First-principles data

formula  symmetry  system  method  result
tI32-BaGe₃  -  strontium replacing barium (Sr_Ba) (12-fold site), 1 out of 8  r2SCAN+SOC  density of states N(E) averaged over approximately EF ± 0.4 eV 0.383 states/eV per atom
Sc₃Pt₄In(101̄0) surface  R3̄m  6.6 Å thin film  HSE06 hybrid DFT  density of states N(E) averaged over approximately EF ± 0.2 eV 0.401 states/eV per atom
Ti₂Ni₂Sn  P4₂/mnm  -  optPBE-vdW  density of states N(E) averaged over approximately EF ± 0.4 eV 0.644 states/eV per atom
Ag3Cu2  I4/mmm  -  MEAM (force field)  atomic volume 15 Å^3/atom